{"compound": "Li2Ba2AgAsTe2(01-12)", "space_group": "P3m1", "method": "r2SCAN+rVV10", "surface formation energy [J m-2]": 0.52}
{"compound": "BeGa2SiN4(102)", "space_group": "I-4", "method": "DFT-r2SCAN", "surface formation energy [J m-2]": 2.34}